r2SCAN meta-GGA gives HfZrTiNi4As3P (space group Pm) (-2% biaxial strain in the (001) plane) a calculated energy band gap of 0.00 eV.